VCrMnRu (F-43m); r2SCAN meta-GGA; net magnetic moment μ: 0.5 μ_B/atom